hexagonal Hf3C2S (P63/mmc), substrate: Al(111) by r2SCAN meta-GGA -> in-plane strain for the best simple epitaxial match to the aluminum (111) substrate 16.0 %, ε_misfit on Al(111) (best match with symmetry retained) 3.0 %, lattice mismatch strain with Al(111) for the best simple match that retains symmetry 16.0 %, minimal coincident interface area (MCIA) with Al(111) at 2% tolerance 90 Å²